Computed values

PBEsol ΔSCF on r²SCAN+rVV10 geometries gives an N atom (bonded to H, and to 3 Ru of the surface) of intact adsorbed NH on (2×2)-O/Ru(0001) (0.25 ML, hcp hollow) (adsorbate coverage of 0.99 per nm²) a core-level N 1s binding energy (from the Fermi level, calibrated to one measured line) of 397.71 eV.

PBEsol on HSE06 geometries gives the complex formed by a F substitutional on O and an In substitutional on Sn in rutile tin dioxide (P42/mnm) (charge +1, spin 1/2, about Cs symmetry, nucleus: Sn with 6 O at 2.05 to 2.08 Å, 4.87 Å from the atom with the most spin, mean of 2 alike) a net spin on the atom (in its Voronoi cell) of -0.001 electrons.

RPBE//r²SCAN+rVV10 predicts that the reaction 1/2 O2(g) → O(surface) on rearranged form of bare C54-TiSi2(001), after adsorbing 23.0 O per nm² (1.57 nm² cell) (remark: not checked against measurements; a rebuilt layer, which a real surface needn't reach) has a mean reaction energy (from zero up to this coverage) of -3.68 eV and a mean reaction energy (from 15.3 per nm² up to this coverage) of -3.78 eV.

r²SCAN on HSE06 geometries predicts that La on Al's site next to interstitial Cu in α-Al2O3 (R-3c) (charge +3, spin 1, about C1 symmetry, nucleus: O with 4 Al at 1.89 to 2.16 Å and 1 Cu at 1.93 Å, 1.93 Å from the atom with the most spin) has a quadrupole coupling eQVzz/h of ¹⁷O of -2.87 MHz and a net spin on the atom (in its Voronoi cell) of 0.146 electrons.

rev-vdW-DF2 predicts that Sc in place of one Rh atom 0.2 Å below the Al/Rh-terminated RhAl(110) surface has a height of Sc above the clean surface's top atoms of 0.50 Å, a displacement of Sc from the lattice site of 0.69 Å, a distance from Sc to the nearest Al of 2.80 Å, a distance from Sc to the nearest Rh of 2.95 Å, a Bader charge of Sc of 1.26 e and a largest displacement of a host atom of 0.21 Å.

PBEsol ΔSCF on HSE06 geometries gives a Si atom (bonded to 3 Si at 2.36 to 2.51 Å; 2.1 Å from the defect's centre; 8.9 Å into the Si from the interface) at a Si vacancy (charge 0; 8.6 Å into the Si from the interface) in a stack of Si(110) with an overlayer of SiO2 (remark: atoms' shifts narrowly missed their lab check; one small model of the interface; the frozen core made Si's shifts 12% too large in test molecules) a core-level Si 2p binding-energy shift (relative to the same atom without the defect) of 0.03 eV, an initial-state part of the Si 2p shift (relative to the same atom without the defect) of 0.48 eV and a final-state (screening) part of the Si 2p shift (relative to the same atom without the defect) of -0.45 eV.

RPBE on r²SCAN geometries predicts that K diffusion by exchange with a vacancy in Pd2Si (palladium silicide) (P-62m) (on the Pd sublattice, in a pair with one Pd vacancy) (remark: not checked against measurements; the host rearranges differently round the pair and the lone vacancy) has a solute-vacancy binding energy (positive if they attract) of 0.53 eV.

r²SCAN on r²SCAN+rVV10 geometries predicts that reacted RuO4 (split into O3Ru (on Ga and N) and O (on Ga)) on bare GaN(10-10) (coverage 1.01 per nm²) (remark: other products may be lower) has a shift of the vacuum level by the adsorbate (relative to the adsorbate-free surface) of 0.57 eV.

DFT (r2SCAN) gives one I atom captured by the Ir monovacancy in AlIr (Pm-3m) (I adjacent to 8 Al and 6 Ir, including the cost of creating the vacancy, HI as I source with H2 as by-product, elemental reservoir for the removed Ir) (remark: not checked against measurements; the real crystal is probably full of vacancies, unlike this ideal one) a solution energy (without zero-point energy) of 8.78 eV and a solution energy (with zero-point energy) of 8.79 eV.

rev-vdW-DF2 gives an ordered monolayer of the alcohol C10H5F17O (R-OH → RO* + H*, R = 1H,1H,2H,2H-perfluorodecyl, H* on a surface anion) on pristine (100) face of MgO (areal density 3.79 nm⁻², 2-molecule supercell) (remark: protons moved, so the layer isn't quite the equation's product) a number of gauche bonds in the tails of 1 per cell, a mean number of bonds to the surface of 1 per molecule and a mean bond length from the molecule's O to the surface's Mg of 2.26 Å.

PBEsol on HSE06 geometries predicts that Be on B's site next to Be on B's site in h-BN (P63/mmc) (at the measured lattice, charge 0, spin 1, about C1 symmetry, nucleus: B with 3 N at 1.42 to 1.44 Å, 1.42 Å from the atom with the most spin) has an isotropic ¹¹B hyperfine coupling a of -8.11 MHz, an axial ¹¹B hyperfine coupling b (A∥ = a + 2b) of 1.62 MHz, a quadrupole coupling eQVzz/h of ¹¹B of 3.58 MHz and a net spin on the atom (in its Voronoi cell) of 0.013 electrons.

HSE06 on r²SCAN geometries predicts that a Ga atom (bonded to 5 O at 1.83 to 2.08 Å) in amorphous multicomponent oxide with In, Ga and Zn cations in a mole ratio of 3:2:1 (pristine structure from quench run 5) (remark: such values missed their lab check; a learned potential made the glass) has a quadrupole coupling C_Q of ⁷¹Ga of -29.8 MHz.